compound & space group & case & method & remark & activation barrier for the jump [eV] \\
\hline
IrSi (iridium silicide) & Pnma & vacancy-mediated Ir self-diffusion jump, jump vector (0, -0.5, -0.41) in fractional coordinates, jump length 3.04 Å & r2SCAN & not checked against measurements; the crystal distorts easily, so it may depend on the cell; may depend on the cell's size & 2.39 \\
PtAl2 & Fm-3m & jump of one host Al atom into a neighboring Al vacancy, 2.95 Å jump with fractional vector 0, 0, 0.5 & PBEsol & not checked against measurements & 0.97 \\
intermetallic Os2Al3 & I4/mmm & vacancy-mediated Os self-diffusion jump, jump vector (0, -1, 0) in fractional coordinates, jump length 3.11 Å & r2SCAN & not checked against measurements & 3.45 \\
Cu & Fm-3m & jump of one solute Ir atom into a neighboring Cu vacancy, 2.53 Å jump with fractional vector 0, 0.5, 0.5 & r2SCAN & not checked against measurements & 1.35 \\